{"formula": "(0001)-oriented hexagonal Re2N surface", "sg": "P6_3/mmc", "case": "top layer half a plane of N, then Re", "xc": "DFT (r2SCAN)", "surface energy [J/m²]": 1.18}
{"formula": "(001)-oriented orthorhombic SmAuAl surface", "sg": "Pnma", "case": "top layer Al, then Au", "xc": "DFT (r2SCAN)", "surface energy [J/m²]": 1.49}
{"formula": "(100)-oriented tetragonal Ca2BeSi2O7 surface", "sg": "P-42_1m", "case": "top layer CaO, then SiO", "xc": "DFT (r2SCAN)", "surface energy [J/m²]": 1.50}
{"formula": "(001)-oriented tetragonal La2Te surface", "sg": "I4/mmm", "case": "top layer La, then Te", "xc": "r2SCAN+rVV10", "surface energy [J/m²]": 0.91}